{"compound": "In3Ga2N2As3", "space_group": "R3m", "method": "r2SCAN+D3(BJ)", "near-Fermi-level density of states (DOS, window half-width ≈ 0.2 eV) [states/eV per atom]": 0.140}
{"compound": "ordered Na0.5Li0.5Ta0.5Nb0.5O3", "space_group": "C2", "system": "+2% (100) biaxial strain, out-of-plane dimension fixed", "method": "PBE", "remark": "doubtful", "average electron effective mass [m₀]": 3.32}
{"compound": "ordered Ge0.1Si0.9", "space_group": "R3m", "method": "r2SCAN", "direction-averaged hole mass mh (harmonic mean) [m₀]": 0.210}
{"compound": "Ta3SbO10", "space_group": "Pm", "system": "+1.6% [100] uniaxial strain", "method": "PBEsol", "remark": "doubtful", "direction-averaged hole mass mh (harmonic mean) [m₀]": 4.834}
{"compound": "MoAs", "space_group": "P63/mmc", "method": "LDA", "remark": "doubtful: it includes the strain energy of another functional's geometry", "E_f [eV/atom]": -0.27}
{"compound": "PbRu2SnO6", "space_group": "P4/mmm", "method": "LDA", "remark": "doubtful: the cell isn't fully relaxed", "net magnetic moment μ [μ_B/atom]": 0.11}
{"compound": "NiMnSb", "space_group": "I-4m2", "method": "LDA", "remark": "not the ground state", "net magnetic moment μ [μ_B/atom]": 0.00, "measured": "NiMnSb (C1_b half-Heusler, F-43m): saturation moment per atom = 1.33 μB"}
{"compound": "HfRuCoNi", "space_group": "F-43m", "system": "in the unit cell of TiRuCoNi", "method": "PBEsol", "average nearest-neighbor distance [angstrom]": 2.529, "⟨d⟩ from the Hf site to its 8 NNs [angstrom]": 2.529}